First-principles data

Pd12AuSb3 (space group P4/mmm) was studied in DFT (r2SCAN), where its crystal density equals 11.87 g/cm^3, its energy above the lowest-energy combination of other phases equals 19 meV per atom, its cohesive energy equals 4.09 eV per atom and its Fermi-level density of states equals 0.25 per eV per atom.